First-principles data

According to PBE0@PBE, a neutral Hf interstitial in Zr3HfO8 (Pmm2) (24-atom cell) has a theoretical widest gap near the Fermi level of 2.712 eV and a theoretical gap between filled and empty levels of 1.482 eV.
According to optB88-vdW, a neutral zinc vacancy defect (site 3 of 7) in Zn7S6Se (Cm, #8) (28-atom supercell) has a theoretical widest gap near the Fermi level of 1.966 eV and a theoretical gap between filled and empty levels of 0.000 eV.
According to r2SCAN+rVV10, a neutral H interstitial in TaRh2Ni (P4/mmm) (32-atom cell, from the pure elements) (remark: doubtful: it includes the strain energy of another functional's geometry) has a formation energy of -0.11 eV.
At the DFT-r2SCAN level, dittmarite-type KH2NiPO5 shows a theoretical band gap of 2.82 eV.
At the DFT-r2SCAN level, an antimony dopant on a silicon site (4-fold site) in Zn4CuCa2Si3 (C222, #21) (1 out of 9) shows a substitution energy of -0.24 eV.
According to WC, a neutral aluminum vacancy defect (next to 3 As and 3 P) in Al6GaP3As4 (P-1, #2) (28-atom supercell) has a density of states within about 0.4 eV of the Fermi level of 0.424 states/eV per atom.
At the MS-PBEl level, Cu5Pt4Co (P-1, #2) (remark: doubtful: it includes the strain energy of another functional's geometry) shows a formation energy of -0.14 eV per atom.
At the HISS level, the (0 1 0) surface plane of LuSeO3Cl (Pnma, #62) (3.4 Å thick) shows an ionization potential of 8.62 eV.
At the SOGGA level, a neutral cadmium self-interstitial in HgCd3Se3Te (P3m1, #156) (32-atom supercell) shows a theoretical gap between filled and empty levels of 0.000 eV.
According to r2SCAN+D3(BJ), a 2D sheet of TiGeTe6 (C2/m, #12) (2 monolayers) has a mean distance to the nearest neighbour of 2.782 Å, a height between the outermost atoms of 11.43 Å and a mean spacing of the layers of 6.922 Å.
At the HISS level, the (1 1 0) surface plane of ZnAg3Y4 (P4/mmm, #123) (7.5 Å thick) shows a theoretical band gap of 0.00 eV.
According to DFT-HSE06, a neutral aluminum self-interstitial in AlAuLu (P31m, #157) (27-atom cell, chemical potentials of the pure elements) (remark: doubtful: it includes the strain energy of another functional's geometry) has a formation energy of 2.80 eV.
At the DFT-HSE06 level, La6IrTe2 (P-62m) shows a formation energy of -1.03 eV per atom.
According to DFT-HSE06, SnGe4C2Si (I-4, #82) has an onset of strong absorption (10 per μm) of 2.361 eV, a reflectance at 589 nm of 37.45 %, a refractive index at 589 nm of 4.145, an extinction coefficient at 589 nm of 0.183, a refractive index at 193 nm of 1.911 and an extinction coefficient at 193 nm of 2.663.
At the DFT-r2SCAN level, PbAuNaTe2 (P-1, #2) shows a lattice constant a of 4.982 Å, a lattice constant b of 7.944 Å and a lattice constant c of 8.340 Å.
At the DFT-HSE06 level, the (1 1 0) surface plane of CuPd2Hf (P4/mmm, #123) (7.1 Å thick) (remark: doubtful: it includes the strain energy of another functional's geometry) shows a surface energy of 1.51 J/m².
According to DFT-HSE06, SnCdCu2SeTe3 (Cm, #8) (remark: doubtful) has a theoretical widest gap near the Fermi level of 0.659 eV.
At the DFT-PBEsol level, the (10-11) surface plane of AlCu2Co2 (R-3m, #166) (6.6 Å thick) shows a mean distance to the nearest neighbour of 2.395 Å, a distance between the film's outermost nuclei of 5.485 Å and a shortest distance between two atoms of 2.324 Å.
According to HISS, the (1 0 0) surface plane of PtLaGe3 (P2/m, #10) (12.7 Å thick) has a density of states within about 0.2 eV of the Fermi level of 0.302 states/eV per atom.
At the DFT-r2SCAN level, Mn2CoBi3S6 (C2/m) (remark: doubtful) shows a volume of 21.5 Å³ per atom.
At the TASK level, a 2D sheet of PbAt2 (R-3m, #166) (1 monolayer) shows a mean electron effective mass of 0.26 electron masses.
According to HSE06+D3(BJ), As substituting for Se (site 3 of 4) in Hf3TiSe8 (P2/m) (4.17% As) has a density of states within about 0.4 eV of the Fermi level of 0.147 states/eV per atom.
According to DFT-HSE06, the (10-11) surface plane of ZnNi4 (R-3m, #166) (6.5 Å thick) (remark: doubtful: the cells may be in different spin or electronic states, so their differences needn't come from the stated change) has a net magnetic moment of 0.68 μB per atom.
According to DFT-HSE06, the (11-20) surface plane of Hg3CdS2Te2 (R3m, #160) (6.6 Å thick) has an electron affinity of 4.13 eV.